[PBEsol] NNbTa(100) surface [P4/nmm, tetragonal], 6.2 Å film: specific surface energy = 2.70 J/m^2